Simulation summary

Task: estimate the vdW-DF-C09 result for the S$_\text{I}$ defect in CaH$_{12}$O$_6$I$_2$ (#150) (1/4 substitution).
Answer: total spin magnetic moment of the cell 1 Bohr magnetons and highest spin magnetic moment among all atomic sites 0.651 Bohr magnetons

Q: What does DFT-PBE give for N substituting for O (next to 1 W) in WMoO6 (P4mm) (16.7% N)?
A: The unit cell dimension a is 5.359 Å, the length of lattice vector c is 4.067 Å, the average distance from the impurity site to its closest neighbour is 1.813 Å and the ΔV$_{atom}$/V$_{atom}$ is 1.043 %.

Task: estimate the DFT-PBEsol result for the P$_\text{i}^{0}$ defect in In$_3$P$_2$As (#164) (supercell of 24 atoms).
Answer: mean density of states in a window of roughly ±0.4 eV centred on E$_F$ 0.346 states/eV per atom

Task: estimate the DFT-PBE result for Al$_3$PAsSb (11$\bar{2}$0) (#156) (4.1 Å thick layer).
Answer: ionization potential (IP) 5.56 eV

Q: What does DFT (LDA) give for the Ga$_\text{Si}$ defect (site 2 of 2) in WSiC$_2$ (#156) (1/8 substitution)?
A: The mean density of states in a window of roughly ±0.4 eV centred on E$_F$ is 0.350 states/eV per atom.

Q: What does WC give for TaNb$_2$C$_3$ (#71)?
A: The mean density of states in a window of roughly ±0.2 eV centred on E$_F$ is 0.337 states/eV per atom.

Task: estimate the AM05 result for Na$_3$SbSe$_2$S$_2$ (#42) (remark: doubtful: it includes the strain energy of another functional's geometry).
Answer: formation energy -0.71 eV/atom

Task: estimate the GFN1-xTB (tight binding) result for a neutral O interstitial in Ge3Si2C3 (P3m1) (32-atom cell).
Answer: mean density of states in a window of roughly ±0.4 eV centred on E$_F$ 0.121 states/eV per atom